DFT results

According to RPBE//r2SCAN+rVV10, the reaction O(surface) + F2(g) → 2 F(surface) + 1/2 O2(g) on rearranged form of fluorinated monoclinic HfO2(-111), with F, after replacing 1.5 O per nm² by 2 F each (1.31 nm² cell) (remark: not checked against measurements; a rebuilt layer, which a real surface needn't reach) has a ΔE_r averaged over coverage from 0 to this value of -4.25 eV.